Within r2SCAN meta-GGA, Cu16Fe8SbSi7Se32 (C2) is found to have a formation energy of -0.35 eV per atom.
Ag2S (#63) was studied in r2SCAN meta-GGA, where its formation energy equals -0.12 eV per atom. In the lab, Ag2S (α) shows a formation enthalpy of -0.11 eV/atom (298 K).
Mg32TiRh31Si32 (Cm) was studied in r2SCAN meta-GGA, where its formation energy equals -0.72 eV per atom.
P2Rh5Sc2 (#123) was studied in r2SCAN meta-GGA, where its formation energy equals -1.04 eV per atom.
BaGdO2 (#166) was studied in r2SCAN meta-GGA, where its formation energy equals -2.95 eV per atom.
orthorhombic N4Zr3 was studied in r2SCAN meta-GGA, where its formation energy equals -1.81 eV per atom.
Within r2SCAN+D4, S2Sb4Se (#166) is found to have a formation energy of -0.15 eV per atom.
Ga2SrTe4 (#66) was studied in r2SCAN meta-GGA, where its formation energy equals -0.89 eV per atom.
I2PbSc2 (#166) was studied in r2SCAN+rVV10, where its formation energy equals -1.04 eV per atom.
Within optB86b-vdW, La3Mg2 (#139) is found to have a formation energy of -0.06 eV per atom.
La3AlC3 (Pmma) was studied in r2SCAN meta-GGA, where its formation energy equals -0.37 eV per atom.
Within r2SCAN meta-GGA, Al16Hf15TbTi16 (#164) is found to have a formation energy of -0.33 eV per atom.